formula, case, theory, remark, 0 K thermochemical threshold energy [eV]
electron-impact fragmentation of MoO2I2 gas into the cation MoOI2⁺ and the atomic anion O⁻, -, r²SCAN-D4//ωB97X-D3(BJ), not checked against measurements, 13.23
gas-phase negative ion formation via e⁻ + SiFBr → SiF + Br⁻, -, PBE0-D3(BJ)//ωB97X-D3(BJ), not checked against measurements, 0.65
gas-phase dissociative ionization e⁻ + GaEt → Ga⁺ + C2H5 + 2 e⁻, -, B2GP-PLYP-D3(BJ)//ωB97X-D3(BJ), not checked against measurements, 8.35
gas-phase dissociative electron attachment e⁻ + SiMe(NMe2)3 → SiMe(NMe2)2 + NMe2⁻, -, B2GP-PLYP-D3(BJ)//ωB97X-D3(BJ), not checked against measurements, 3.71
gas-phase ion-pair formation e⁻ + NEt3 → CH3CHN(CH2CH3)2⁺ + H⁻ + e⁻, parent molecule: triethylamine, r²SCAN-D4//ωB97X-D3(BJ), not checked against measurements, 7.90
dissociative electron capture by TeCl(NH2) in the gas phase giving TeCl + NH2⁻, -, ωB97M-V//ωB97X-D3(BJ), not checked against measurements, 1.66
gas-phase dissociative electron attachment e⁻ + SnMe3(vinyl) → SnMe3⁻ + C2H3, -, B2GP-PLYP-D3(BJ)//ωB97X-D3(BJ), not checked against measurements, 1.76
electron-impact fragmentation of IrO2Cl2 gas into the cation IrO2Cl⁺ and the atomic anion Cl⁻, -, CCSD(T)//ωB97X-D3(BJ), not checked against measurements; some of this molecule's thresholds have a large triples correction, 8.00
gas-phase dissociative electron attachment e⁻ + SiI(OMe)2 → SiI(OMe) + OCH3⁻, -, PBE0-D3(BJ)//ωB97X-D3(BJ), not checked against measurements, 1.51
the gas-phase dissociative electron attachment e⁻ + SiF3(SMe) → SiF3⁻ + SMe, -, r²SCAN-D4//ωB97X-D3(BJ), not checked against measurements, 1.66
gas-phase dissociative electron attachment e⁻ + InMe2(dmp) → InMe2 + dmp⁻, dmp: 3-dimethylaminopropyl, PBE0-D3(BJ)//ωB97X-D3(BJ), not checked against measurements, 3.20
"e + BOBr → O + BBr+ + 2e (dissociative ionization, gas phase)", -, CCSD(T)//ωB97X-D3(BJ), not checked against measurements, 17.90
gas-phase dissociative ionization e⁻ + tBuCOOH → (CH3)3CCO2⁺ (as loosely held pieces) + H + 2 e⁻, parent molecule: pivalic acid, CCSD(T)//ωB97X-D3(BJ), -, 10.42
gas-phase dissociative electron attachment e⁻ + LaCl2(NEtMe) → LaCl2 + NEtMe⁻, -, B2GP-PLYP-D3(BJ)//ωB97X-D3(BJ), not checked against measurements, 3.23
gas-phase dissociative ionization e⁻ + mmp → CH3OCH2C(O)CH3⁺ + CH3 + 2 e⁻, parent molecule: 1-methoxy-2-methyl-2-propoxyl radical, PBE0-D3(BJ)//ωB97X-D3(BJ), not checked against measurements, 9.08
gas-phase dissociative electron attachment e⁻ + TaMeCl2 → TaCl2⁻ + CH3, -, CCSD(T)//ωB97X-D3(BJ), not checked against measurements; a ground state's spin is unsure, 1.34
the gas-phase ion-pair formation e⁻ + Co(MeCp)H → CoH⁺ + MeCp⁻ + e⁻, -, B2GP-PLYP-D3(BJ)//ωB97X-D3(BJ), not checked against measurements, 9.51
gas-phase dissociative electron attachment e⁻ + SiF3(NMe2) → SiF2(NMe2) + F⁻, -, ωB97M-V//ωB97X-D3(BJ), not checked against measurements, 3.66
the gas-phase dissociative ionization e⁻ + GaMe(SH) → GaMe⁺ + SH + 2 e⁻, -, ωB97M-V//ωB97X-D3(BJ), not checked against measurements, 9.80
gas-phase dissociative ionization e⁻ + AlMe(OiPr) → Al(OiPr) + CH3⁺ + 2 e⁻, -, B2GP-PLYP-D3(BJ)//ωB97X-D3(BJ), not checked against measurements, 11.12
the gas-phase dissociative ionization e⁻ + C3F6 → CF3CCF2 + F⁺ + 2 e⁻, parent molecule: hexafluoropropene, r²SCAN-D4//ωB97X-D3(BJ), -, 22.48
gas-phase ion-pair formation e⁻ + SiF(NHMe) → SiF⁻ + NHMe⁺ (rearranged) + e⁻, -, CCSD(T)//ωB97X-D3(BJ), not checked against measurements, 9.55
gas-phase dissociative ionization e⁻ + NEtMe2 → NMe2⁺ + C2H5 + 2 e⁻, parent molecule: ethyldimethylamine, B2GP-PLYP-D3(BJ)//ωB97X-D3(BJ), "this method's mean absolute error is over its lab check's limit; a ground state's spin is unsure; the ion is taken intact, though it has a lower isomer", 11.99
gas-phase dissociative electron attachment e⁻ + Zr(CH2SiMe3)Cl3 → ZrCl3 + CH2SiMe3⁻, -, ωB97M-V//ωB97X-D3(BJ), not checked against measurements, 2.30